According to r2SCAN+rVV10 with HSE06 band edges, R-3m TlErS2(0001) on I-42d CuInS2(101) (remark: 4f levels left out) has a valence band discontinuity ΔE_v (positive if higher in the film) of 1.34 eV and a conduction band discontinuity ΔE_c (positive if higher in the film) of 1.96 eV.

At the r2SCAN+rVV10 with HSE06 band edges level, the P6₃mc AlN(112̄0)/P4₂/mbc SeO₂(100) heterojunction shows a valence band discontinuity ΔE_v (positive if higher in the film) of 1.59 eV and a conduction band discontinuity ΔE_c (positive if higher in the film) of 2.21 eV.

At the r2SCAN+rVV10 with HSE06 band edges level, Immm CsO(011) on P-3m1 Nd2O2S(0001), fit 2 (remark: 4f levels left out) shows a valence band discontinuity ΔE_v (positive if higher in the film) of 2.68 eV and a conduction band discontinuity ΔE_c (positive if higher in the film) of 2.01 eV.

According to r2SCAN+rVV10 with HSE06 band edges, F-43m CdTe(110) on Fm-3m CaTe(100) has a valence band discontinuity ΔE_v (positive if higher in the film) of 0.0513 eV and a conduction band discontinuity ΔE_c (positive if higher in the film) of -0.682 eV.

According to r2SCAN+rVV10 with HSE06 band edges, the I4mm Pb₂ZrTiO₆(100) [perovskite (110)]/Pnma LaInO₃(100) heterojunction has a valence band discontinuity ΔE_v (positive if higher in the film) of 0.575 eV.

At the r2SCAN+rVV10 with HSE06 band edges level, the Fm3̄m CaSe(100)/Pm3̄m BaSnO₃(100) heterojunction, lattice match 2 shows a valence band discontinuity ΔE_v (positive if higher in the film) of 1.49 eV and a conduction band discontinuity ΔE_c (positive if higher in the film) of 1.76 eV.

According to r2SCAN+rVV10 with HSE06 band edges, the P2₁/c XeF₃(010)/P4mm BaTiO₃(100) heterojunction has a valence band discontinuity ΔE_v (positive if higher in the film) of -1.27 eV and a conduction band discontinuity ΔE_c (positive if higher in the film) of -0.326 eV.

According to r2SCAN+rVV10 with HSE06 band edges, the Fm3̄m NaBr(100)/I4̄ ZnIn₂Se₄(100) heterojunction has a valence band discontinuity ΔE_v (positive if higher in the film) of -0.196 eV and a conduction band discontinuity ΔE_c (positive if higher in the film) of 3.33 eV.